Simulation summary

[PBE] SrLa2Au3Te3 in P-62m, No. 189: total magnetic moment per atom = 0.00 μ_B/atom
[r²SCAN] K2SnSe2 in Pnma, No. 62: total magnetic moment per atom = 0.00 μ_B/atom
[r²SCAN+rVV10] ScCr2O3Cl3 in Pmmn, No. 59 (remark: the magnetic order is undecided): total magnetic moment per atom = 0.67 μ_B/atom
[HSE06] Ag2BaSiSe4 in I-42m, No. 121: total magnetic moment per atom = 0.00 μ_B/atom
[r²SCANh] CdB2O4 in Pca21: total magnetic moment per atom = 0.00 μ_B/atom
[HSE06] BeCr3O6 in Pmn21: total magnetic moment per atom = 0.80 μ_B/atom
[r²SCAN] Gd2BeO4 in P21/c, No. 14: total magnetic moment per atom = 0.00 μ_B/atom
[r²SCAN+rVV10] LaNdGeS in I-4m2, No. 119 (remark: 4f moments left out): total magnetic moment per atom = 0.00 μ_B/atom
[r²SCAN+U] Ni3Fe2GeO8 in R-3m: total magnetic moment per atom = 0.29 μ_B/atom
[r²SCAN] Na3FeN2 in P42/mnm, No. 136: total magnetic moment per atom = 0.00 μ_B/atom
[r²SCAN] ZnAl2Se4 in I-4: total magnetic moment per atom = 0.00 μ_B/atom
[HSE06] Cs2HgSn in Cmcm, No. 63: total magnetic moment per atom = 0.00 μ_B/atom
[r²SCAN] RuGa3 in P42/mnm, No. 136: total magnetic moment per atom = 0.00 μ_B/atom
[PBE] ScH2(BH4) in Pban, No. 50: total magnetic moment per atom = 0.00 μ_B/atom
[r²SCAN] LiNdPb6 in P4mm, No. 99 (remark: 4f moments left out): total magnetic moment per atom = 0.00 μ_B/atom
[r²SCAN] YFe4B4 in P42/nmc, No. 137 (remark: the magnetic order is undecided): total magnetic moment per atom = 0.04 μ_B/atom
[r²SCAN+rVV10] Co3TiSe4 in P-4, No. 81: total magnetic moment per atom = 0.00 μ_B/atom
[HSE06] La2WO6 in I-42m: total magnetic moment per atom = 0.00 μ_B/atom
[r²SCAN+U] MnNpF6 in R-3: total magnetic moment per atom = 1.00 μ_B/atom
[r²SCAN+rVV10] Cr2(CN2)3 in C2/m: total magnetic moment per atom = 0.00 μ_B/atom
[PBE] NaZnSb (sodium zinc antimonide) in P63mc, No. 186: total magnetic moment per atom = 0.00 μ_B/atom
[r²SCAN] KScP2O6 in P-31c: total magnetic moment per atom = 0.00 μ_B/atom
[r²SCAN] BeHfF6 in Fm-3m: total magnetic moment per atom = 0.00 μ_B/atom
[r²SCAN+rVV10] MnO(OH) (manganese(III) oxide hydroxide) in Pmn21, No. 31: total magnetic moment per atom = 0.00 μ_B/atom
[r²SCAN+U] Ac2NiAlO6 in I4/mmm, No. 139: total magnetic moment per atom = 0.10 μ_B/atom
[r²SCAN] Ir5Si3 in Pbam: total magnetic moment per atom = 0.00 μ_B/atom
[r²SCAN] KTiO2F perovskite in P4/mmm, No. 123: total magnetic moment per atom = 0.00 μ_B/atom
[PBE] LuNi4B in P6/mmm, No. 191: total magnetic moment per atom = 0.00 μ_B/atom
[r²SCAN+U] KFeO2 (potassium monoferrite) in Ama2, No. 40: total magnetic moment per atom = 0.00 μ_B/atom
[r²SCAN] LiZr2N3 in C2/m: total magnetic moment per atom = 0.00 μ_B/atom
[PBE] Sr2CoReO6 in I4/m, No. 87: total magnetic moment per atom = 0.00 μ_B/atom
[r²SCAN+rVV10] Bi3O3SF in I4mm, No. 107: total magnetic moment per atom = 0.00 μ_B/atom